Compound & Space group & System & Functional & Remark & Surface energy [J/m2] & observed \\
\hline
(110)-oriented zinc blende cadmium(II) sulfide surface & - & film 16.7 angstroms in thickness & PW91 & doubtful: it includes the strain energy of another functional's geometry & 0.36 & - \\
(0001)-oriented D019 WIr$_{3}$ surface & - & film 8.8 angstroms in thickness & rev-vdW-DF2 & doubtful: it includes the strain energy of another functional's geometry & 3.12 & - \\
fcc Ir & Fm-3m & (001) surface, 9.6 Å film & DFT-LDA & doubtful: it includes the strain energy of another functional's geometry & 3.88 & - \\
(110)-oriented IrCoNiCu surface & Pmm2 & film 8.5 angstroms in thickness & PET-OMat-S (machine-learned potential) & - & 1.92 & - \\
(11$\bar{2}$0)-oriented wurtzite aluminum arsenide surface & - & film 4.0 angstroms in thickness & WC & doubtful: it includes the strain energy of another functional's geometry & 0.68 & - \\
(010)-oriented GaAl$_{2}$As$_{3}$ surface & Imm2 & film 12.1 angstroms in thickness & PET-OMat-S+D3(BJ) (machine-learned potential) & - & 0.98 & - \\
(10$\bar{1}$0)-oriented layered hexagonal aluminum nitride surface & - & film 14.3 angstroms in thickness & PET-OMat-S+D3(BJ) (machine-learned potential) & - & 2.33 & - \\
(010)-oriented W$_{2}$GeSi$_{3}$ surface & Cmmm & film 7.9 angstroms in thickness & SevenNet-0 (machine-learned potential) & - & 0.89 & - \\
(010)-oriented nickel monosilicide surface & Pmmn & film 16.3 angstroms in thickness & DFT-LDA & doubtful: it includes the strain energy of another functional's geometry & 2.07 & - \\
(010)-oriented titania surface & Pnma & film 9.2 angstroms in thickness & RPBE+U & doubtful: it includes the strain energy of another functional's geometry & 0.33 & TiO2 (rutile, P42/mnm): mean surface energy = 2.2 J/m² (anhydrous surface) \\
(11$\bar{2}$0)-oriented Nb$_{2}$CN surface & R$\bar{3}$m & film 7.8 angstroms in thickness & GGA-PBE & doubtful: it includes the strain energy of another functional's geometry & 2.63 & - \\
SiGeO4 & P-421m & (100) surface, 4.4 Å film & r2SCAN meta-GGA & doubtful: it includes the strain energy of another functional's geometry & 0.47 & - \\
(100)-oriented AgLiS surface & Cmcm & film 6.8 angstroms in thickness & PET-MAD-S 1.6 (machine-learned potential) & - & 0.43 & - \\
Ni3Au2 & R-3m & (10-11) surface, 4.7 Å film & GGA-PBEsol & - & 1.54 & - \\
Ni2GeSi & Pmc21 & (010) surface, 11.5 Å film & GGA-PBE & - & 1.88 & - \\
(110)-oriented Heusler TiRu$_{2}$Al surface & - & film 8.5 angstroms in thickness & MACE-MPA-0 (machine-learned potential) & - & 2.47 & - \\
(100)-oriented Hf$_{2}$CN surface & C2/m & film 9.7 angstroms in thickness & GGA-PBEsol & doubtful: it includes the strain energy of another functional's geometry & 3.65 & - \\
(010)-oriented bismuth selenoiodide surface & Pnma & film 6.3 angstroms in thickness & GGA-PBEsol & doubtful: it includes the strain energy of another functional's geometry & 0.37 & - \\
(11$\bar{2}$0)-oriented TaNbCP surface & P$\bar{6}$m2 & film 4.0 angstroms in thickness & GGA-PBEsol & doubtful: the cells may differ in a second way, such as a distortion that only some of them made, so their differences needn't come from the stated change & 0.86 & - \\
(110)-oriented cubic aluminum antimonide surface & - & film 8.8 angstroms in thickness & MACE-MPA-0 (machine-learned potential) & - & 0.52 & - \\
(010)-oriented ZrTiSi$_{2}$ surface & P2$_{1}$/m & film 7.4 angstroms in thickness & GGA-PBE & doubtful: it includes the strain energy of another functional's geometry & 1.85 & - \\
lautite (CuAsS) & - & (001) facet, film 5.4 angstroms in thickness & DFT-LDA & doubtful: it includes the strain energy of another functional's geometry & 1.17 & - \\
LiCoAs & P4/nmm & (001) surface, 12.1 Å film & GGA-PBE & doubtful: it includes the strain energy of another functional's geometry & 0.36 & - \\
(11$\bar{2}$0)-oriented MoIr surface & P$\bar{6}$m2 & film 6.9 angstroms in thickness & MACE-MPA-0 (machine-learned potential) & - & 3.03 & - \\